* an O vacancy near the interface of amorphous HfO2 on amorphous InGa3Zn2O8, 2.5 Å into the amorphous InGa3Zn2O8 from interface 1: r²SCAN (remark: one site in one model; one charge is only metastable; the glass itself may hold the carrier; includes a wider rearrangement of the stack; a lower structure may be missing; the same calculation in HSE06 missed its lab check) (+2/+1) charge transition level above the a-InGa3Zn2O8 VBM 2.27 eV, (+2/0) charge transition level above the a-InGa3Zn2O8 VBM 1.86 eV